Calculated properties

Formula & Space group & System & Functional & Result \\
\hline
marcasite-type osmium ditelluride & - & hydrogen interstitial ($\mathrm{H_{i}}$), optimal growth conditions for forming the defect & r2SCAN with HSE06 band edges & formation energy with Fermi level at valence band top (charge +1) 0.87 eV; formation energy with Fermi level at valence band top (charge 0) 1.98 eV; formation energy with Fermi level at valence band top (charge -1) 3.16 eV \\
LiTi$_3$S$_6$ & P-3m1 & - & r2SCAN+rVV10 & energy of formation -1.58 eV per atom \\
MgGa$_5$O$_8$ (110) surface & F-43m & a half-occupied layer of O termination above a half-occupied layer of Ga, a half-occupied layer of O and MgGa$_3$O$_4$ & r2SCAN & tensile surface stress averaged over directions 2.4 N/m \\
titanite-type CaGe$_2$O$_5$ & C2/c & neutral oxygen monovacancy ($\mathrm{V_{O}}$), 8f position, fractional coordinates 0.19, 0.44, 0.93, oxygen-rich environment & r2SCAN & unrelaxed formation energy 4.77 eV; change of net moment 0.0 μB \\
kyanite-type Al$_2$GeO$_5$ & - & native oxygen interstitial ($\mathrm{O_{i}}$) & r2SCAN with HSE06 band edges & transition level above valence band (+2/+1) 0.47 eV; transition level below conduction band (+2/+1) 5.56 eV; transition level above valence band (+1/0) 1.50 eV; transition level below conduction band (+1/0) 4.53 eV; transition level above valence band (0/-2) 3.71 eV; transition level below conduction band (0/-2) 2.32 eV \\
Co$_2$Ta$_9$S$_6$ & P-62m & neutral tantalum monovacancy ($\mathrm{V_{Ta}}$), 6k site at (0.2, 0.74, 0.5), Ta-rich conditions & r2SCAN & defect formation energy 2.59 eV \\
CaMgSi2O6 & C2/c & (110) surface, ending in O over Ca & r2SCAN & filled surface states above valence top 1.33 eV; tensile surface stress averaged over directions 2.1 N/m \\
MgZnSe$_2$ & P3m1 & native selenium interstitial ($\mathrm{Se_{i}}$) & r2SCAN+rVV10 with HSE06 band edges & zero phonon line (electron capture at charge +1) 2.22 eV; relaxation energy (electron capture at charge +1) 0.33 eV; mean phonon energy (electron capture at charge +1) 25 meV; lower bound on the Huang Rhys factor (electron capture at charge +1) 13.2; classical barrier to nonradiative capture (electron capture at charge +1) 2.65 eV; emission peak if radiative (electron capture at charge +1) 1.88 eV \\